Compound & Symmetry & Case & Functional & Result \\
\hline
AlNi6Ta4Zr2 & R-3m & - & r2SCAN meta-GGA & magnetization M 0.00 μB/atom \\
MgHgTe2 & P3m1 & - & HSE06 hybrid DFT & calculated bandgap 1.03 eV \\
K3LiSi4 & Pnma & - & r2SCAN meta-GGA & ΔE_f -0.16 eV per atom \\
Mg3In4 & Cmmm & - & r²SCAN+rVV10 & ΔE_f -0.12 eV per atom \\
Ge2HfY & Pmn2_1 & - & r2SCAN meta-GGA & theoretical density 8.43 g/cm^3; energy above the lowest-energy combination of other phases 52 meV/atom; cohesive energy (E_coh) 5.36 eV per atom; DOS(E_F) 0.41 per eV per atom \\
Ac3BO6 & Cmc2_1 & - & r2SCAN meta-GGA & magnetization M 0.00 μB/atom \\
Sr2GeVO6 & I4/mmm & - & r²SCANh & magnetization M 0.00 μB/atom \\
Hf3Te2 & I4/mmm & (001) slab & r²SCAN+rVV10 & surface formation energy 0.23 J m⁻² \\
HLu15O40Ti7W & P1 & - & r²SCANh & ΔE_f -3.50 eV per atom \\
MgO4Sc2 & Fd-3m & - & DD-r²SCANH & DD-r2SCANH minimum direct gap minus fundamental gap 0.00 eV \\
NaO3Te & R3 & - & r²SCAN+rVV10 & theoretical density 5.32 g/cm^3; energy above the lowest-energy combination of other phases 91 meV/atom; cohesive energy (E_coh) 3.81 eV per atom \\
MoNi2O6 & Pbcn & - & r²SCAN+U & theoretical density 5.66 g/cm^3; energy above the lowest-energy combination of other phases 174 meV/atom \\